HSE06 hybrid DFT gives monoclinic Ti2Ru5Al3 (P2/m, #10) (remark: doubtful: it includes the strain energy of another functional's geometry) a ΔH_f of -0.96 eV/atom.

PET-MAD-S 1.6 (machine-learned potential) predicts that Y4AlS6 (C2) has a ΔH_f of -2.05 eV/atom.

MACE-MPA-0 (machine-learned potential) predicts that monoclinic FePtCuNi2 (Pm, #6) has a ΔH_f of 0.02 eV/atom.

r2SCAN meta-GGA predicts that monoclinic VPd6CuAu (Cm, #8) (remark: doubtful: it includes the strain energy of another functional's geometry) has a ΔH_f of -0.16 eV/atom.

r2SCAN meta-GGA gives SrAuBi (F-43m) a ΔH_f of -0.80 eV/atom.

rev-vdW-DF2 predicts that monoclinic Sn2PtS6 (C2/m, #12) has a ΔH_f of -0.52 eV/atom.

r2SCAN+D3(BJ)-ATM gives tetragonal HfTi4C2N3 (I4mm, #107) a ΔH_f of -1.63 eV/atom.

DFT (PBEsol) gives monoclinic CaPtSi (P21/c, #14) a ΔH_f of -0.98 eV/atom.